DFT results

crystal  symmetry  theory  cell volume per atom [A^3/atom]
ZrAl2 (zirconium dialuminide)  P6/mmm  DFT (PBE)  18.1